1. rucklidgeite (PbBi2Te4): r2SCAN's bands fitted to HSE06's (with spin-orbit coupling) E_CBM − E_VBM of the bands used (HSE06+SOC) 0.18 eV